Simulation summary

monoclinic Na2BeB2O5 (space group C2/c, #15); r2SCAN with HSE06 band edges (remark: only lower bounds); n-type doping limit below the CBM: 0.61 eV